DFT results

crystal & case & theory & remark & result \\
\hline
indium gallium oxide (amorphous, 1 In per 1 Ga) & O atom (bonded to 2 In and 1 Ga; 3.43 Å from the defect) at an O vacancy (charge +2; the missing O was bonded to 4 In; nearest metals In at 2.1 Å, In at 2.2 Å, In at 2.5 Å, In at 2.7 Å and Ga at 3.7 Å) & HSE06 on r2SCAN geometries & such values missed their lab check; a learned potential made the glass & quadrupole coupling C_Q of ¹⁷O 5.05 MHz \\
amorphous multicomponent oxide with In, Ga and Zn cations in a mole ratio of 5:1:6 & O atom (bonded to 2 In and 2 Zn; 2.95 Å from the defect) at an O vacancy (charge 0; the missing O was bonded to 2 In, 1 Ga and 1 Zn; nearest metals Ga at 1.6 Å, In at 1.8 Å, Zn at 2.3 Å, In at 2.7 Å and In at 3.5 Å) & LAK on r2SCAN geometries & such values missed their lab check; a learned potential made the glass & quadrupole coupling C_Q of ¹⁷O 2.61 MHz \\
underdense amorphous InGaZnO$_4$ of density 5.53 g/cm³ & O atom (bonded to 2 In and 1 Zn at 1.85 to 2.10 Å), quenched, defect-free, sample ID 2 & r2SCAN with semicore states & such values missed their lab check; a learned potential made the glass & quadrupole coupling C_Q of ¹⁷O 3.90 MHz \\
indium zinc oxide (amorphous, 1 In per 3 Zn) & O atom (bonded to 2 In and 2 Zn; 3.73 Å from the defect) at interstitial H (charge +1; as a hydroxyl; nearest metals Zn at 2.4 Å, Zn at 2.4 Å, Zn at 2.4 Å, In at 2.5 Å and In at 2.7 Å) & r2SCAN & such values missed their lab check; a learned potential made the glass & quadrupole coupling C_Q of ¹⁷O 1.10 MHz; field-gradient asymmetry η 0.79 \\
amorphous multicomponent oxide with In, Ga and Zn cations in a mole ratio of 2:2:1 & O atom (bonded to 3 In and 1 Ga; 2.94 Å from the defect) at interstitial H (charge +1; as a hydroxyl; nearest metals Ga at 2.3 Å, Ga at 2.5 Å, Ga at 2.5 Å, In at 2.6 Å and Zn at 3.0 Å) & r2SCAN & such values missed their lab check; a learned potential made the glass & quadrupole coupling C_Q of ¹⁷O 2.64 MHz; field-gradient asymmetry η 0.86 \\
amorphous multicomponent oxide with In, Ga and Zn cations in a mole ratio of 3:1:2 & O atom (bonded to 1 In, 1 Ga and 1 Zn at 1.82 to 2.13 Å), quenched, defect-free, sample ID 2 & HSE06 on r2SCAN geometries & such values missed their lab check; a learned potential made the glass & quadrupole coupling C_Q of ¹⁷O 5.31 MHz \\
amorphous In-Ga-Zn oxide (In:Ga:Zn = 1:1:2) & O atom (bonded to 2 In and 1 Ga; 3.17 Å from the defect) at interstitial H (charge -1; as H on metal; nearest metals Zn at 1.7 Å, In at 1.9 Å, Zn at 2.3 Å, Zn at 2.9 Å and Ga at 3.1 Å) & HSE06 on r2SCAN geometries & such values missed their lab check; a learned potential made the glass; usually not the lowest form at this charge; includes a lasting rearrangement of the glass & quadrupole coupling C_Q of ¹⁷O 4.28 MHz \\
amorphous multicomponent oxide with In, Ga and Zn cations in a mole ratio of 10:1:1 & O atom (bonded to 4 In; 4.00 Å from the defect) at interstitial H (charge -1; as H on metal; nearest metals In at 2.0 Å, In at 2.0 Å, In at 2.5 Å, In at 3.0 Å and Zn at 3.1 Å) & HSE06 on r2SCAN geometries & such values missed their lab check; a learned potential made the glass; usually not the lowest form at this charge & quadrupole coupling C_Q of ¹⁷O 4.21 MHz \\
amorphous multicomponent oxide with In, Ga and Zn cations in a mole ratio of 1:3:2 & O atom (bonded to 2 Ga and 1 Zn at 1.85 to 1.98 Å) (the lower in coupling of 2 such), quenched, defect-free, sample ID 1 & HSE06 on r2SCAN geometries & such values missed their lab check; a learned potential made the glass & quadrupole coupling C_Q of ¹⁷O 4.42 MHz \\
amorphous multicomponent oxide with In, Ga and Zn cations in a mole ratio of 4:1:1 & O atom (bonded to 2 In and 1 Ga at 1.83 to 2.15 Å), quenched, defect-free, sample ID 4 & HSE06 on r2SCAN geometries & such values missed their lab check; a learned potential made the glass & quadrupole coupling C_Q of ¹⁷O 5.13 MHz \\
indium zinc oxide (amorphous, 1 In per 5 Zn) & O atom (bonded to 2 In and 2 Zn; 3.10 Å from the defect) at an O vacancy (charge +2; the missing O was bonded to 3 In; nearest metals In at 2.1 Å, In at 2.3 Å, In at 2.9 Å, Zn at 2.9 Å and Zn at 3.1 Å) & HSE06 on r2SCAN geometries & such values missed their lab check; a learned potential made the glass; includes a lasting rearrangement of the glass & quadrupole coupling C_Q of ¹⁷O -2.32 MHz \\
amorphous-phase Ga$_2$O$_3$ & O atom (bonded to 3 Ga; 2.16 Å from the defect) at an O vacancy holding one H (charge +1; as H on metal; the missing O was bonded to 3 Ga; nearest metals Ga at 1.8 Å, Ga at 2.0 Å, Ga at 2.3 Å, Ga at 3.1 Å and Ga at 3.2 Å) & HSE06 on r2SCAN geometries & such values missed their lab check; a learned potential made the glass & quadrupole coupling C_Q of ¹⁷O 5.27 MHz \\
amorphous multicomponent oxide with In, Ga and Zn cations in a mole ratio of 2:1:2 & O atom (bonded to 1 In and 2 Zn; 2.90 Å from the defect) at interstitial H (charge -1; as H on metal; nearest metals Zn at 1.8 Å, In at 1.9 Å, Zn at 2.4 Å, In at 3.3 Å and Zn at 3.4 Å) & LAK on r2SCAN geometries & such values missed their lab check; a learned potential made the glass; usually not the lowest form at this charge & quadrupole coupling C_Q of ¹⁷O -3.74 MHz \\
amorphous multicomponent oxide with In, Ga and Zn cations in a mole ratio of 1:1:4 & O atom (bonded to 1 In and 3 Zn; 2.09 Å from the defect) at interstitial H (charge -1; as H on metal; nearest metals Ga at 1.5 Å, In at 2.3 Å, Zn at 2.5 Å, Zn at 2.5 Å and Zn at 3.1 Å) & HSE06 on r2SCAN geometries & such values missed their lab check; a learned potential made the glass; usually not the lowest form at this charge; includes a lasting rearrangement of the glass; the sign means little, as η is near 1 & quadrupole coupling C_Q of ¹⁷O -2.54 MHz \\
amorphous In-Ga oxide (In:Ga = 1:5) & O atom (neighbours Ga at 1.86 Å (which has 4 O), Ga at 1.88 Å (4 O), Ga at 1.96 Å (3 O); 2.9 Å from the defect) at an O vacancy (charge 0; the missing O was bonded to 3 Ga; nearest metals Ga at 1.4 Å, Ga at 1.5 Å, Ga at 2.3 Å, Ga at 2.7 Å and Ga at 3.4 Å) & HSE06 on r2SCAN geometries & such values missed their lab check; a learned potential made the glass; includes a lasting rearrangement of the glass & quadrupole coupling C_Q of ¹⁷O 6.73 MHz; field-gradient asymmetry η 0.26 \\
amorphous multicomponent oxide with In, Ga and Zn cations in a mole ratio of 5:1:3 & O atom (bonded to 4 In; to 3 In and 1 Zn without the defect; 3.42 Å from the defect) at interstitial H (charge -1; as a hydroxyl; nearest metals Ga at 2.4 Å, In at 2.4 Å, In at 2.7 Å, Ga at 2.9 Å and In at 2.9 Å) & HSE06 on r2SCAN geometries & such values missed their lab check; a learned potential made the glass; the structure isn't a minimum in HSE06; metals trap two of the electrons, and in HSE06 such forms are almost never as stable as charge +1; includes a lasting rearrangement of the glass & quadrupole coupling C_Q of ¹⁷O -2.11 MHz \\